First-principles data

We ran hybrid DFT (HSE06) on an interstitial molybdenum atom in baddeleyite-type hafnia (charge +1, spin 1/2, about C1 symmetry, nucleus: O with 1 Mo at 2.10 Å and 3 Hf at 2.10 to 2.18 Å, 2.1 Å from the atom with the most spin) and found that its oxygen-17 hyperfine interaction tensor eigenvalue closest to zero is 2.09 MHz, its ¹⁷O principal hyperfine coupling constant (middle by magnitude) is 4.11 MHz, its largest-magnitude principal value of the ¹⁷O hyperfine tensor is -5.82 MHz and its core spin-polarisation contribution to A_iso(¹⁷O) is 0.91 MHz. When a pair made of a carbon dopant on a silicon site and an arsenic dopant on a silicon site in quartz (silicon dioxide) (P3₂21, No. 154) (charge 0, spin 1/2, about C1 symmetry, nucleus: O with 1 Si at 1.62 Å and 1 As at 1.73 Å, 1.73 Å from the atom with the most spin, the higher in isotropic coupling's size of 2 such) is calculated with hybrid DFT (HSE06) (remark: this charge is never the stable one), the oxygen-17 hyperfine interaction tensor eigenvalue closest to zero is -13.0 MHz, the ¹⁷O principal hyperfine coupling constant (middle by magnitude) is -13.1 MHz, the largest-magnitude principal value of the ¹⁷O hyperfine tensor is -38.6 MHz and the core spin-polarisation contribution to A_iso(¹⁷O) is 6.09 MHz.